Simulation summary

| Crystal | Space group | System | Theory | Remark | Result |
|---|---|---|---|---|---|
| adsorbate-free Cu(111) | - | surface Cu atom (bonded to 9 Cu, and to N of the adsorbate; 0.1 Å above the adsorbate-free surface's top heavy atom) beside intact adsorbed NH3, adsorbate coverage of 1.14 per nm² | r2SCAN+rVV10 | - | min. Cu-Cu bond distance 2.55 Å; d_max(Cu–Cu) 2.59 Å; Cu–N bond length to the adsorbate 2.08 Å |
| gaseous HfF⁺ | - | singlet, cation of: hafnium monofluoride | ωB97X-D3(BJ) | - | Hf–F distance 1.811 Å |
| surface-hydroxylated α-Al2O3(0001) with bridge-bonded OH at an areal density of 15.3 nm⁻² | - | band of the symmetric Si-C stretch of CH3 bonded to Si (mixed with the skeletal bend at Al bonded to six O; one mode per cell) at the reacting site after the step O-H* + SiMe3Cl → O-SiMe3* + HCl, lateral cell size 1.4 nm² | HSE06-D3(BJ) | such values missed their lab check in r2SCAN+rVV10; the product may have lower forms; less sure, as it couples to atoms that were held | harm. freq. 649 cm^-1 |
| β-Si3N4 | P63/m | As on N's site, on the N site with 3 Si neighbours at a mean 1.73 Å, net spin 0 μB at charge +2 and 1 μB at charge +1 | HISS | one charge is never the lowest (negative U); such values missed their lab check | emission linewidth at 0 K for electron capture by the +2 charge state 0.66 eV; photoluminescence linewidth at 0 K for recombination of a valence-band hole with the defect in charge state +1 0.44 eV |
| gas-phase reaction Nb(iPr)Cl4 → NbCl4 + iPr | - | - | CCSD(T)//PBE0-D3(BJ) | not checked against measurements | bond dissociation enthalpy at 298 K 152.1 kJ/mol |
| interstitial O in amorphous InGaZnO4 | - | at a site where it rests at charge 0 as a peroxide ion, with O bonded to In at 2.16 Å, In at 2.40 Å, and O bonded to Ga at 1.86 Å, In at 2.24 Å | DFT-HSE06 | a learned potential made the glass; not checked against measurements, and a related check on crystals missed; the RPA puts such levels lower in energy; one site in one model | E_CBM - E(0/-2) 1.27 eV |
| CO2* → CO* + O* on Mo(110) precovered with 10.7 × 10¹⁴ CO cm⁻² | - | simulation cell of 1.12 nm² in the surface plane | RPBE//rev-vdW-DF2 | not checked against measurements | reaction energy at infinite separation of the adsorbed species 0.34 eV |
| HfO2 | Pca21 | interstitial Ta | DFT-r2SCAN | - | Q_Bader(Ta), q = +5 2.91 e; Q_Bader(Ta), q = +4 2.56 e; Q_Bader(Ta), q = +3 2.17 e; Q_Bader(Ta), q = +2 1.78 e; Q_Bader(Ta), q = +1 1.47 e; Q_Bader(Ta), q = -1 0.94 e |